- hydrogenated a-SiCN containing 21 atom % H (Si46N32C26H28 supercell), reaction Si-H + HCl → Si-Cl + H2 of one molecule with one Si-H bond, one representative site, reacting bond 1.5 Å, attacked Si coordinated by H (1.50 Å) and 3 C (1.78, 1.82, 1.97 Å), leaving H by 1 Si: rev-vdW-DF2 on r2SCAN+rVV10 geometries (remark: not checked against measurements; the glass is a bond-switching model; this glass's gap and easiest reactions may be those of defects) energy of the molecule beside the bond before it reacts (relative to the free gas and the empty glass) -0.54 eV
- HfSiO4 (space group I41/amd), Ni on Hf's site, charge -1, spin 3/2, about Cs symmetry, nucleus: O with 1 Si at 1.62 Å, 1 Ni at 2.13 Å and 1 Hf at 2.21 Å, 2.13 Å from the atom with the most spin: PBEsol on HSE06 geometries isotropic ¹⁷O hyperfine coupling a -19.2 MHz, axial ¹⁷O hyperfine coupling b (A∥ = a + 2b) -4.29 MHz, quadrupole coupling eQVzz/h of ¹⁷O 3.60 MHz, net spin on the atom (in its Voronoi cell) 0.071 electrons